DFT results

According to r2SCAN+rVV10, tetragonal Sr2ZnN2 (001) covered by B2 YAg (110) (remark: this method failed a lab check: work of separation) has a separation work of 1.55 J m-2.
According to r2SCAN with HSE06 band edges, β-Ga2O3 (010) with a PdCoO2 overlayer (remark: this method failed its lab check) has a Schottky barrier height for electrons of 1.25 eV and a Schottky barrier height for holes of 2.94 eV. Experiment gives PdCoO2 on Ga2O3 (β) a Schottky barrier for electrons of 1.8 eV.
According to r2SCAN+rVV10, Al(111) on BaF2(110) (fluorite structure) (remark: this method failed a lab check: a work of adhesion's change between two substrates) has an ideal work of separation (W_sep) of 0.45 J m-2, a W_ad (capped at 2γ_metal) of 0.45 J m-2 and a contact angle θ of 124 °.
At the r2SCAN meta-GGA level, K on GaN(000-1) shows an interface energy E_int of 2.21 J m-2.
At the r2SCAN with HSE06 band edges level, diamond (110) with a ScRh overlayer (remark: this method failed its lab check) shows a Schottky barrier height for electrons of 4.16 eV and a Schottky barrier height for holes of 1.13 eV.
At the r2SCAN+rVV10 with HSE06 band edges level, the triclinic HfZrO4 (110) [baddeleyite (110)]/tetragonal ScPO4 (110) heterointerface shows a valence band offset of HfZrO4 with respect to ScPO4 of 0.94 eV and a conduction band offset of HfZrO4 with respect to ScPO4 of -0.40 eV.
At the r2SCAN+rVV10 level, zircon-type HfSiO4 (110) covered by rock-salt ThSe (100) (remark: this method failed a lab check: work of separation) shows a separation work of 1.14 J m-2.
According to HSE06 with spin–orbit coupling, AlAs0.5Sb0.5/GaAs0.5Sb0.5 on InP(001) has a conduction band offset of GaAs0.5Sb0.5 with respect to AlAs0.5Sb0.5 of -0.377 eV, a valence band offset of AlAs0.5Sb0.5 with respect to GaAs0.5Sb0.5 of -0.448 eV, a theoretical bandgap of AlAs0.5Sb0.5 of 1.566 eV and a theoretical bandgap of GaAs0.5Sb0.5 of 0.741 eV.
According to r2SCAN+rVV10 with HSE06 band edges, the monoclinic Ag2SiS3 (001)/cubic InSb (100) heterointerface has a valence band offset of Ag2SiS3 with respect to InSb of -1.67 eV.
According to r2SCAN with HSE06 band edges, a film of Au3Be on a-ZrO2 (remark: a learned potential made the glass; doubtful) has a Schottky barrier height for holes of 3.775 eV.
According to r2SCAN+rVV10, hexagonal InGaO3 (0001) covered by hexagonal WN (0001) has a minimum atom–atom distance between film and substrate of 1.69 angstrom and an interface dipole of 0.34 eV.
According to r2SCAN with HSE06 band edges, GaN (0001) with a RhPb overlayer (remark: this method failed its lab check) has a Schottky barrier height for electrons of 0.56 eV and a Schottky barrier height for holes of 2.59 eV.
At the HSE06 with spin–orbit coupling level, GaN/Al0.5625Ga0.4375N on GaN(0001) (remark: this method failed a lab check: barrier for holes) shows a valence band offset of GaN with respect to Al0.5625Ga0.4375N of 0.346 eV.
At the r2SCAN with HSE06 band edges level, a film of Fe on a-HfO2 (remark: a learned potential made the glass; doubtful) shows a Schottky barrier height for holes of 3.716 eV.
According to r2SCAN with HSE06 band edges, 6H-SiC (0001) with a ScGa overlayer (remark: this method failed its lab check) has a Schottky barrier height for electrons of 1.02 eV and a Schottky barrier height for holes of 1.89 eV.
At the r2SCAN meta-GGA level, amorphous Nd0.6B0.4O1.09N0.27 on GaN (remark: a learned potential made the glass) shows an insulator density of 5.482 g/cm3 and an insulator's high-frequency relative permittivity ε_∞ of 3.812.
At the r2SCAN+rVV10 with HSE06 band edges level, the monoclinic Al2O3 (100)/perovskite NdScO3 (101) heterointerface (remark: 4f levels left out) shows a valence band offset of Al2O3 with respect to NdScO3 of -0.72 eV and a conduction band offset of Al2O3 with respect to NdScO3 of -0.20 eV.
At the r2SCAN with hybrid band edges level, a-Y0.8Sr0.2O1.4 deposited on Si (remark: a learned potential made the glass; this method failed its lab check) shows a conduction band offset (barrier for electrons) of 1.334 eV and a valence band offset (barrier for holes) of 2.851 eV.
According to r2SCAN+rVV10 with HSE06 band edges, the tetragonal CdGeAs2 (110)/tetragonal CdSiAs2 (110) heterointerface, fit 3 (remark: this method missed its lab check) has a valence band offset of CdGeAs2 with respect to CdSiAs2 of 0.30 eV and a conduction band offset of CdGeAs2 with respect to CdSiAs2 of -0.70 eV.
At the r2SCAN+rVV10 level, Ni(111) on CeO2(111) (fluorite structure) shows a separation between the metal and substrate slabs of 1.43 angstrom.
At the r2SCAN meta-GGA level, H-terminated diamond (111) with a PdCu overlayer shows an interface energy E_int of 0.53 J m-2.
According to r2SCAN meta-GGA, AlP (110) with a Mo overlayer has an interface energy E_int of 1.41 J m-2.
At the r2SCAN+rVV10 level, the ilmenite-structured MgTiO3 (10−14)–Au (111) interface (remark: this method failed a lab check: a work of adhesion's change between two substrates) shows an ideal work of separation (W_sep) of 0.68 J m-2, a W_ad (capped at 2γ_metal) of 0.68 J m-2 and a contact angle θ of 117 °.
At the r2SCAN+rVV10 with HSE06 band edges level, Pnma Sb2S3(100) on I4/mmm Ba4As2O(001) shows a valence band offset of Sb2S3 with respect to Ba4As2O of -1.25 eV and a conduction band offset of Sb2S3 with respect to Ba4As2O of -0.60 eV.
At the r2SCAN+rVV10 with HSE06 band edges level, I4/mmm K2HgO2(001) on C2/m Sc2Si2O7(110) shows a valence band offset of K2HgO2 with respect to Sc2Si2O7 of 1.49 eV and a conduction band offset of K2HgO2 with respect to Sc2Si2O7 of -1.61 eV.
At the r2SCAN+rVV10 level, tetragonal Cu2ZnGeS4 (001) covered by cubic C (100) shows a minimum atom–atom distance between film and substrate of 1.92 angstrom.
At the r2SCAN+rVV10 with HSE06 band edges level, the rock-salt NdN (100)/hexagonal Li3As (0001) heterointerface (remark: 4f levels left out) shows a valence band offset of NdN with respect to Li3As of -0.37 eV and a conduction band offset of NdN with respect to Li3As of -0.95 eV.
According to r2SCAN+rVV10 with HSE06 band edges, ML ZrSe3 in contact with In (101) (remark: the sheet didn't stay whole; this method failed a lab check: a barrier's change between two contacts, against spectra) has a Schottky barrier height for electrons of 0.36 eV and a Schottky barrier height for holes of 0.864 eV.
At the r2SCAN+rVV10 with HSE06 band edges level, monolayer phosphorene on CoSi2(111) (remark: the sheet didn't stay whole; this method failed a lab check: a barrier's change between two contacts, against spectra) shows a Schottky barrier height for electrons of 0.561 eV and a Schottky barrier height for holes of 0.956 eV.
At the r2SCAN with hybrid band edges level, amorphous Ta0.8Ga0.2O2.3 on 4H-SiC (remark: a learned potential made the glass; this method failed a lab check: barrier for electrons) shows a conduction band offset (barrier for electrons) of 0.434 eV.
According to r2SCAN with HSE06's opening, amorphous SiO2/largely crystalline HfO2 with a mixed oxide layer of 75% Dy and 25% Sc (remark: a learned potential made the glass; 4f levels left out) has a theoretical E_g(slab) of 4.986 eV.
According to r2SCAN+rVV10 with HSE06 band edges, the tetragonal AgInSe2 (110)/cubic GaSb (110) heterointerface (remark: not checked against measurements) has a valence band offset of AgInSe2 with respect to GaSb of -1.03 eV and a conduction band offset of AgInSe2 with respect to GaSb of -0.76 eV.